FePtNi14 (Amm2) / PBEsol / aggregate compressional wave velocity VP: 5.956 km s⁻¹ / S-wave velocity of the polycrystalline material: 3.132 km s⁻¹ / Debye characteristic temperature from elastic data: 471.8 K